DFT results

formula & symmetry & case & method & remark & result \\
\hline
2H-MoTe$_{2}$ (P63/mmc) with a substitutional Tc_Mo density of 5.4×10²⁰ cm⁻³ (4.17% of the Mo sublattice) & - & bulk layered crystal, periodic array of neutral dopants, at the undoped r2SCAN+rVV10 lattice, site symmetry mm2 & r2SCAN+rVV10 & not checked against measurements; another form is close in energy, and other methods may prefer it & ⟨d$_{NN}$⟩ around Tc 2.690 Å; min. NN distance of Tc 2.648 Å; max. Tc NN distance 2.711 Å; displacement of the Tc atom from its ideal lattice site 0.19 Å; supercell magnetic moment per dopant atom 1 μ_B; mean radius R$_{1}$ of the replaced atom's first coordination shell in the dopant-free host 2.722 Å \\
4H-carborundum & P6$_{3}$mc & nearest-neighbor $\mathrm{Cl_{C}}$–$\mathrm{Ti_{Si}}$ pair, 4H polytype, charge +3, on the C site with 4 Si at 1.89 Å and the Si site with 4 C at 1.88 to 1.89 Å, atom: Cl with 3 Si at 2.29 to 2.30 Å and 1 Ti at 2.53 Å, part of the defect & PBEsol ΔSCF on r2SCAN geometries & such values missed their lab check, which had only other elements & Cl 2p core-level binding energy shift relative to substitutional Cl on the C site in charge state +3 -0.19 eV \\
La-W co-doped m-Hf$_{0.5}$Zr$_{0.5}$O$_{2}$ (P21/c), 12.5 cat% La and 6.25 cat% W & - & stress-free, one quasi-random Hf13Zr13La4W2O64 cell & DFT-r2SCAN & not checked against measurements; the monoclinic phase is strongly distorted & relative energy (polar Pca2_1 phase = 0) -45.1 meV per formula unit \\
the aqueous equilibrium [Sn(H2PO4)(OH)3(H2O)2] ⇌ [Sn(HPO4)(OH)3(H2O)2]⁻ + H⁺ & - & ligand, in any protonation state: phosphate & ωB97M-V/SMD//B3LYP-D4 with 12 explicit outer waters & this method missed its lab check; the method's mean absolute error on like measurements is 1.6 log units & pK_a at 25 °C 3.0; standard reaction free energy ΔG° at 25 °C 17.2 kJ mol⁻¹ \\
Nb$_{2}$N (niobium subnitride) & P$\bar{3}$1m & $\mathrm{Be_{i}}$ defect & DFT-r2SCAN & not checked against measurements & E$_{sol}$(Be) vs. bulk Be 1.98 eV \\
wurtzite AlN & P63mc & S on N's site next to a vacancy of Al, charge +1, spin 3/2, about Cs symmetry, nucleus: Al with 4 N at 1.88 to 1.90 Å, 1.9 Å from the atom with the most spin, mean of 2 alike & DD-PBE0 on HSE06 geometries & the ground state is unsure; the isotropic part lacks core polarization & isotropic ²⁷Al HFCC -8.33 MHz; ²⁷Al dipolar hyperfine coupling b (A$_{∥}$ = a$_{iso}$ + 2b) 0.39 MHz \\
otherwise H-terminated Ge(001)-(2×1) & - & reaction BCl2* + H* → BCl* + HCl(g) (elimination from an adsorbed fragment; the group's Cl leaves with the other site's H, and its B atom bonds to that site) at the two atoms of one dimer (Ge-BCl2 and Ge-H), 2.56 nm² cell & rev-vdW-DF2//r2SCAN+rVV10 & not checked against measurements; other bonds change too & E$_{a}$,rev (from adsorbed products) 0.38 eV \\
diffusion of the Si self-interstitial along the coincidence interface of tetragonal MoSi2(110) with bcc Ta(110) & - & matched at 3:7 surface cells, rotated by 24.7°, Ta strained by 1.4% and -3.1% & RPBE & the same calculation in r2SCAN missed its lab check; an idealized interface & migration barrier in the easiest direction minus the bulk's, plus the segregation energy -2.37 eV \\
amorphous In-Ga mixed oxide with a molar In-to-Ga ratio of 2:1 & - & In atom (bonded to 6 O at 2.12 to 2.34 Å), defect-free, quenched sample 8 & HSE06 on r2SCAN geometries & such values missed their lab check, which had only other elements; a learned potential made the glass & ¹¹⁵In quadrupole coupling C_Q (eQV_zz/h) -229 MHz \\
4-atom Ir nucleus on F-covered α-Al$_{2}$O$_{3}$(0001) with an areal density of 15.3 bridging F atoms per nm² & - & lowest flat-lying form & r2SCAN+rVV10 & - & shortest Ir-Ir distance in the cluster 2.31 Å; distance to the nearest surface F atom 3.31 Å; total Bader charge of the cluster 0.08 e; total Hirshfeld spin moment of the cluster 8.0 μ_B; cluster adhesion energy referenced to the unrelaxed gas-phase cluster in its supported shape (positive means bound) 0.51 eV \\
one Cl atom replacing one O atom in amorphous Ga-Zn oxide (Ga:Zn atomic ratio 1:5) & - & at an O site originally bonded to Zn at 1.82 Å, Zn at 2.05 Å, Zn at 2.12 Å, Zn at 2.18 Å & HSE06 (relaxed in HSE06) & a learned potential made the glass; not checked against measurements; one site in one model; one of its charges may have a lower form; includes a lasting rearrangement of the glass; in a larger cell the conduction band may take its electrons & E$_{CBM}$ - E(+/-) -0.66 eV \\
SiH2Cl2 adsorbed on GaAs(100)-(2×2), ending in As-S pairs & - & coverage 0.78 per nm², intact & r2SCAN+rVV10 & not checked against measurements & adsorption energy, negative when adsorption is favourable -0.53 eV \\